V(Se)-Mo(W) in 2H-tungsten diselenide (2H polytype, at the measured lattice, charge 0, atom: W with 5 Se at 2.49 to 2.53 Å and 1 Mo at 3.09 Å, 2.5 Å from the defect) was studied in HSE06 ΔSCF on r²SCAN geometries (remark: such values missed their lab check, which had only other elements), where its ΔBE(W 4f) vs. defect-free bulk equals 0.02 eV.